DFT results

Within PET-OMat-S+D3(BJ) (machine-learned potential), In1 N5 Sc4 (space group #12) (uniaxially strained by -0.8% along [001]) is found to have a strain-induced change in total energy of 0.767 meV per atom and a uniaxial tensile stress (negative in compression) of -2.715 GPa. Within EAM (force field), Co2 Fe3 Ni1 (space group #65) (uniaxially strained by -0.5% along [010]) (remark: doubtful: it relaxed to a cell whose proportions differ from the given one's by over 8%) is found to have a strain-induced change in total energy of 0.126 meV per atom and a uniaxial tensile stress (negative in compression) of -0.707 GPa. O4 Si1 Sn1 (space group #65) (biaxially strained by -1.2% in the (010) plane) was studied in rigid-ion Morse (force field), where its strain-induced change in total energy equals 6.430 meV per atom and its average in-plane stress (tensile positive) equals -8.760 GPa. Ge1 O4 Si1 (space group #82) (uniaxially strained by -1% along [001]) was studied in PBEsol, where its strain-induced change in total energy equals 0.261 meV per atom and its uniaxial tensile stress (negative in compression) equals -0.460 GPa. Within PBE, Al1 In1 O6 Zn3 (space group #160) (biaxially strained by -1% in the (0001) plane) is found to have a strain-induced change in total energy of 2.023 meV per atom and an average in-plane stress (tensile positive) of -2.569 GPa. Ge1 Mg4 N8 Si2 Sn1 (space group #1) (uniaxially strained by +0.75% along [100]) was studied in PBE, where its strain-induced change in total energy equals 0.420 meV per atom and its uniaxial tensile stress (negative in compression) equals 1.636 GPa. Within PBEsol, As1 Ca2 Cl1 (space group #156) ((0001) biaxial strain, ε_∥ = +3%, ε_⊥ = 0) is found to have a strain-induced change in total energy of 12.26 meV per atom and an average in-plane stress (tensile positive) of 2.231 GPa. Mg1 O2 Zn1 (space group #156) (biaxially strained by +1% in the (0001) plane) was studied in PBE, where its strain-induced change in total energy equals 1.532 meV per atom and its average in-plane stress (tensile positive) equals 1.940 GPa. Al1 Ga1 In2 Se6 (space group #146) (uniaxially strained by -0.5% along [11-20]) was studied in PBE, where its strain-induced change in total energy equals 0.128 meV per atom and its uniaxial tensile stress (negative in compression) equals -0.323 GPa. Cl5 K3 Na2 (space group #71) (uniaxially strained by +1% along [010]) was studied in PBE, where its strain-induced change in total energy equals 0.343 meV per atom and its uniaxial tensile stress (negative in compression) equals 0.361 GPa. Within rSCAN, Hg2 S1 Se1 (space group #115) (biaxially strained by -1.2% in the (100) plane) is found to have a strain-induced change in total energy of 1.930 meV per atom and an average in-plane stress (tensile positive) of -0.892 GPa. Within PET-MAD-S 1.6 (machine-learned potential), α-LiAlO2 (space group R-3m) (+0.5% biaxial strain in the (11-20) plane) is found to have a strain-induced change in total energy of 0.454 meV per atom and an average in-plane stress (tensile positive) of 1.802 GPa. Within PET-OMat-S (machine-learned potential), Hf2 N1 (space group #136) (biaxially strained by -1% in the (001) plane) is found to have a strain-induced change in total energy of 3.510 meV per atom and an average in-plane stress (tensile positive) of -3.586 GPa. Ge1 Ru4 Si3 (space group #146) (uniaxially strained by +2.4% along [0001]) was studied in PBEsol, where its strain-induced change in total energy equals 7.485 meV per atom and its uniaxial tensile stress (negative in compression) equals 7.590 GPa. Within PET-OMat-S (machine-learned potential), wolframite-type FeWO4 (uniaxially strained by +2% along [001]) is found to have a strain-induced change in total energy of 2.594 meV per atom and a uniaxial tensile stress (negative in compression) of 3.516 GPa. Ba2PCl (space group R-3m) (+0.8% uniaxial strain along [11-20]) was studied in PET-OMat-S (machine-learned potential), where its strain-induced change in total energy equals 0.320 meV per atom and its uniaxial tensile stress (negative in compression) equals 0.348 GPa. Al2 Li1 Na1 O4 (space group #7) (biaxially strained by +2% in the (100) plane) was studied in MACE-MPA-0 (machine-learned potential), where its strain-induced change in total energy equals 2.962 meV per atom and its average in-plane stress (tensile positive) equals 1.679 GPa. GeBi2Sb2Te7 (space group P-3m1) (-2.4% biaxial strain in the (0001) plane) was studied in rev-vdW-DF2, where its strain-induced change in total energy equals 8.798 meV per atom and its average in-plane stress (tensile positive) equals -1.774 GPa. Ag1 Bi1 Sr1 (space group #194) (shear strain of +3.38% between the [11-20] and [0001] directions) was studied in LDA, where its strain-induced change in total energy equals 2.662 meV per atom and its σ_shear equals 0.896 GPa. Hg1 S3 Te1 Zn3 (space group #8) (uniaxially strained by -0.75% along [001]) was studied in r²SCAN, where its strain-induced change in total energy equals 0.235 meV per atom and its uniaxial tensile stress (negative in compression) equals -0.438 GPa. Within PBEsol, hexagonal-diamond Ge ((10-10) biaxial strain, ε_∥ = -2.4%, ε_⊥ = 0) is found to have a strain-induced change in total energy of 14.78 meV per atom and an average in-plane stress (tensile positive) of -4.597 GPa. Al3 C4 Hf1 Ta1 (space group #187) (uniaxially strained by -1.6% along [1-100]) was studied in SevenNet-l3i5 (machine-learned potential), where its strain-induced change in total energy equals 2.449 meV per atom and its uniaxial tensile stress (negative in compression) equals -4.251 GPa. Within MEAM (force field), FeCoNi2 (space group Cm) (+3% biaxial strain in the (001) plane, other dimensions held) is found to have a strain-induced change in total energy of 25.42 meV per atom and an average in-plane stress (tensile positive) of 11.13 GPa. Within PET-OMAD-S (machine-learned potential), HfZrMo4N6 (space group P312) (-1% biaxial strain in the (0001) plane) is found to have a strain-induced change in total energy of 3.597 meV per atom and an average in-plane stress (tensile positive) of -5.648 GPa. antifluorite Rb2Se ((110) biaxial strain, ε_∥ = +2.4%, ε_⊥ = 0) was studied in r2SCAN+D3(BJ)-ATM, where its strain-induced change in total energy equals 5.336 meV per atom and its average in-plane stress (tensile positive) equals 0.792 GPa. Within PET-OMAD-S (machine-learned potential), Co1 Ni3 Si8 (space group #47) (biaxially strained by +1% in the (001) plane) is found to have a strain-induced change in total energy of 2.158 meV per atom and an average in-plane stress (tensile positive) of 2.650 GPa. C1 O4 Si1 (space group #4) (biaxially strained by +0.8% in the (010) plane) was studied in PBEsol, where its strain-induced change in total energy equals 0.702 meV per atom and its average in-plane stress (tensile positive) equals 1.290 GPa. Co3 Pd1 (space group #44) (uniaxially strained by -3% along [100]) was studied in MEAM (force field), where its strain-induced change in total energy equals 11.20 meV per atom and its uniaxial tensile stress (negative in compression) equals -9.986 GPa. Within PET-OMAD-S (machine-learned potential), K2 O4 W1 (space group #12) (biaxially strained by -0.8% in the (001) plane) is found to have a strain-induced change in total energy of 0.457 meV per atom and an average in-plane stress (tensile positive) of -0.512 GPa. In2Ga2SSe3 (space group P3m1) (-0.5% biaxial strain in the (0001) plane) was studied in PET-OMat-S+D3(BJ) (machine-learned potential), where its strain-induced change in total energy equals 0.383 meV per atom and its average in-plane stress (tensile positive) equals -0.482 GPa. wurtzite GaN ((0001) biaxial strain, ε_∥ = +4.5%, ε_⊥ = 0) was studied in MACE-MPA-0 (machine-learned potential), where its strain-induced change in total energy equals 54.81 meV per atom and its average in-plane stress (tensile positive) equals 14.73 GPa. Within MACE-MPA-0 (machine-learned potential), Al6 V1 Zr1 (space group #123) (shear strain of +0.75% between the [110] and [001] directions) is found to have a strain-induced change in total energy of 0.218 meV per atom and a σ_shear of 0.593 GPa.